Within DFT (PBEsol), WMoO6 (I4/mmm) (-1.5% biaxial strain in the (100) plane) is found to have an energy relative to the unstrained cell of 8.546 meV/atom and a mean in-plane stress, positive in tension of -6.361 GPa.

MoSn2Se6 (C2/m, #12) (constrained to the MoSn2S6 lattice) was studied in DFT (LDA), where its density of states within about 0.2 eV of the Fermi level equals 0.570 states/eV per atom and its largest spin moment on one atom equals 0.000 μB.

Within DFT (PBEsol), Ta2O5 (tantala) (Pmmn, #59) is found to have a bulk modulus of 216 GPa.

Within SevenNet-l3i5 (machine-learned potential), Sr2HfRuO6 (P4/mmm) is found to have a formation energy of -2.55 eV per atom.